Calculations on S$_2$Se$_2$SnTi in Cm, No. 8 with TM (remark: doubtful: it includes the strain energy of another functional's geometry) yield an E$_f$ of -0.84 eV per atom.
With r2SCAN, we obtain for Pb3AsClBr2 in P4/mmm an E$_f$ of -0.77 eV per atom.